Simulation summary

## TaMo2N3 (P-6m2)
DFT-r2SCAN results
magnetic moment: 0.00 μB/atom